Compound & Case & Theory & Remark & Result \\
\hline
β-Ga2O3 & substitutional lithium on the gallium site, Ga sublattice position coordinated by 4 O atoms, mean separation 1.84 Å, total spin magnetization 3 μB (charge state +1), 2 μB (charge state 0), metastable state of the 0 defect & r²SCAN + one-dimensional multiphonon theory with HSE06 coupling & the spin is unsure; the host also self-traps holes; from an extrapolated curve; such values missed their lab check badly, and real capture can be far faster & direct multiphonon capture cross-section at 300 K (hole capture at charge 0) 4.4e-17 cm² \\
substitutional P at the Cu site 1.0 Å below the Al-terminated θ-CuAl2(001) surface & off-site relaxation of P & rev-vdW-DF2 & - & height of P above the clean surface's top atoms 1.12 Å; displacement of P from the lattice site 2.10 Å; distance from P to the nearest Al 2.48 Å; Bader charge of P -1.88 e; largest displacement of a host atom 0.09 Å \\
α-quartz SiO2 & hydrogen interstitial, in the lowest-energy configuration along its migration path & HSE06 & not checked against measurements & lowest principal value of the elastic dipole (positive if it expands the crystal) (charge +1, Fermi level at the valence band top) -1.3 eV; middle principal value of the elastic dipole (positive if it expands the crystal) (charge +1, Fermi level at the valence band top) 0.2 eV; highest principal value of the elastic dipole (positive if it expands the crystal) (charge +1, Fermi level at the valence band top) 0.4 eV \\
amorphous TiO2 with 4.1 OH per nm² & reaction HfCp(NMe2)3 → Hf(C5H5)(NMe2)2* + NMe2* (HfCp(NMe2)3 = (cyclopentadienyl)tris(dimethylamido)hafnium), 1.46 nm² cell & rev-vdW-DF2//r²SCAN+rVV10 & r2SCAN+rVV10 missed its lab check on barriers; a higher saddle may lie on the way; one patch of a glass that a learned potential made & transition-state energy (relative to the separated reactants) -1.39 eV \\
Ni(CH2CHCH2)2* + O* → Ni(CH2CHCH2)(CH2CHCH)* + OH* step on the (111) surface of Ni & - & optB88-vdW//rev-vdW-DF2 & the same calculation in rev-vdW-DF2 missed its lab check & activation barrier from the separately adsorbed reactants 1.09 eV \\
amorphous-phase In2O3 & O atom (bonded to 4 In; 3.56 Å from the defect) at interstitial H (charge -1; as H on metal; nearest metals In at 1.8 Å, In at 2.0 Å, In at 2.8 Å, In at 3.2 Å and In at 3.3 Å) & r²SCAN & not checked against measurements; a learned potential made the glass; usually not the lowest form at this charge; without the cell's charged background, about 0.2 eV higher per unit of positive charge; with the core hole its sign may differ & initial-state O 1s binding-energy shift (relative to its element's mean in the defect-free film) 0.28 eV; initial-state O 1s binding-energy shift (relative to the same atom without the defect) -0.07 eV \\
the gas-phase dissociative ionization e⁻ + TaF5(NHMe2) → TaF4(NHMe2) + F⁺ + 2 e⁻ & - & r²SCAN-D4//ωB97X-D3(BJ) & not checked against measurements & thermochemical threshold energy at 0 K 23.93 eV \\
gaseous ReO2Br & name: bromodioxorhenium & PBE0-D3(BJ)//ωB97X-D3(BJ) & - & electronic energy of the triplet relative to the singlet 0.23 eV \\
dissociative electron attachment to gas-phase SiF3I yielding SiF3⁻ + I & - & r²SCAN-D4//ωB97X-D3(BJ) & not checked against measurements & thermochemical threshold energy at 0 K 1.14 eV \\
wurtzite Al0.75Sc0.25N with Zr on 12.5% of the cation sites and compensating vacancies on 4.17% of the cation sites & stress-free, one quasi-random Al28Sc12Zr6N48 cell, lowest unconstrained path found for polarization reversal in 48 formula units & r²SCAN+rVV10 & - & volume per cation site (at the transition state) 23.17 Å³; c/a ratio (at the transition state) 1.386; computed band gap (at the transition state) 2.34 eV \\
amorphous WO3 with 4.1 OH/nm² (model of the native oxide on W) & reaction O-H* + Ru(EtCp)2 → O-Ru(EtCp)* + EtCpH (Ru(EtCp)2 = bis(ethylcyclopentadienyl)ruthenium) at a full inhibitor layer of trimethoxy(propyl)silane (bound by Si(nPr)(OMe)3 + H* → SiC5H13O2* + CH4O; 2.0 per nm²), less one molecule per cell,, 1.46 nm² of surface per supercell & r²SCAN+rVV10 & not checked against measurements; one patch of a glass that a learned potential made & reaction energy (from the separated reactants to the adsorbed products) -0.03 eV; reaction energy (from the separated reactants to the separated products) 0.98 eV \\
gas-phase reaction Si(nPr)Cl3 → Si(nPr)Cl2 + Cl & - & PBE0-D3(BJ) & - & Si-Cl distance to the leaving ligand in the reactant 2.042 Å; total Wiberg-Mayer bond order to the leaving ligand 0.89; relaxed force constant of the bond that breaks 283 N/m; Bader charge on the leaving ligand in the reactant -0.76 e; electronic dissociation energy to unrelaxed fragments 465 kJ/mol \\